First-principles data

1. FeCo (Imma, No. 74), (001) facet, 15.9 Å thin film: r²SCAN (remark: doubtful: it includes the strain energy of another functional's geometry) surface formation energy 2.54 J/m^2
2. BiNaS₂ (R-3m, No. 166), (11-20) facet, 6.0 Å thin film: DFT-LDA (remark: doubtful: it includes the strain energy of another functional's geometry) surface formation energy 0.78 J/m^2
3. Pt3NiS4 (Pmmm), (110) surface, 6.0 Å film: GGA-PBE surface formation energy 0.53 J/m^2
4. InSn (C2/m), (010) surface, 10.1 Å film: PW91 (remark: doubtful: it includes the strain energy of another functional's geometry) surface formation energy 0.34 J/m^2
5. Hf₄CP₄ (I4/mmm, No. 139), (100) facet, 9.1 Å thin film: GGA-PBE (remark: doubtful: it includes the strain energy of another functional's geometry) surface formation energy 0.76 J/m^2
6. NiCoSi₄ (C2/m, No. 12), (100) facet, 12.3 Å thin film: GGA-PBEsol surface formation energy 1.55 J/m^2
7. Ta₂C (Fd-3m, No. 227), (001) facet, 6.6 Å thin film: r²SCAN surface formation energy 2.45 J/m^2
8. CsCl-type CdSc, (110) facet, 7.4 Å thin film: GGA-PBEsol surface formation energy 1.28 J/m^2
9. In₅As₃Sb₂ (R3m, No. 160), (11-20) facet, 6.6 Å thin film: GGA-PBEsol surface formation energy 0.49 J/m^2
10. Cs2TeI6 (Fm-3m), (111) surface, 20.1 Å film: PW91 (remark: doubtful: it includes the strain energy of another functional's geometry) surface formation energy 0.03 J/m^2
11. Ta2O5 (Pmmn), (010) surface, 19.7 Å film: GGA-PBEsol (remark: doubtful: it includes the strain energy of another functional's geometry) surface formation energy 0.86 J/m^2
12. ZrTiSi2 (Pmn21), (100) surface, 7.4 Å film: MACE-MPA-0 (machine-learned potential) surface formation energy 1.87 J/m^2
13. FeB-type HfSi, (001) facet, 10.4 Å thin film: PET-MAD-S 1.6 (machine-learned potential) surface formation energy 2.40 J/m^2
14. LaB₆ (Pm-3m, No. 221), (110) facet, 5.9 Å thin film: PET-MAD-S 1.6 (machine-learned potential) surface formation energy 2.80 J/m^2
15. CaZrCo4Si4 (C2/m), (010) surface, 7.6 Å film: GGA-PBEsol surface formation energy 2.37 J/m^2
16. Pb₂CGe (R3m, No. 160), (11-20) facet, 6.6 Å thin film: PET-OMat-S (machine-learned potential) surface formation energy 0.65 J/m^2
17. rock-salt BaSe (Fm-3m), (110) surface, 4.7 Å film: GGA-PBE surface formation energy 0.47 J/m^2
18. Ta₂ZrSi₆ (C222, No. 21), (001) facet, 20.1 Å thin film: GGA-PBE surface formation energy 2.32 J/m^2
19. Pb3Sn2SSe4 (R3m), (11-20) surface, 8.5 Å film: r²SCAN surface formation energy 0.22 J/m^2
20. TiZrPb₂O₆ (Amm2, No. 38), (010) facet, 16.0 Å thin film: r²SCAN (remark: doubtful: it includes the strain energy of another functional's geometry) surface formation energy 0.83 J/m^2
21. karrooite (MgTi2O5) (Cmcm), (001) surface, 5.1 Å film: GGA-PBE surface formation energy 1.12 J/m^2
22. Ge₃C (P3m1, No. 156), (11-20) facet, 5.3 Å thin film: DFT-LDA surface formation energy 0.80 J/m^2
23. ZnCdTe₂ (P3m1, No. 156), (11-20) facet, 4.4 Å thin film: GGA-PBEsol surface formation energy 0.23 J/m^2
24. PtAu (P4/mmm, No. 123), (110) facet, 5.9 Å thin film: SevenNet-l3i5 (machine-learned potential) surface formation energy 1.40 J/m^2